First-principles data

r2SCAN meta-GGA gives NaCrSe2 [R-3m, #166] (remark: without LO-TO splitting) a highest-frequency Γ mode without LO–TO splitting of 277 1/cm.
r2SCAN meta-GGA gives CrB-type niobium monoboride [Cmcm, #63] a temperature derivative of thermal pressure in the a direction at 300 K of 4.1 MPa/K, a temperature derivative of thermal pressure in the b direction at 300 K of 4.0 MPa/K and a c-axis thermal pressure coefficient at 300 K of 3.9 MPa/K.